NiV2O6 [P42/mnm], (100) surface by r2SCAN+U → surface energy 0.4 J m-2
(110) GeBrF3 surface [Cmc21] by r2SCAN+rVV10 → surface energy 0.1 J m-2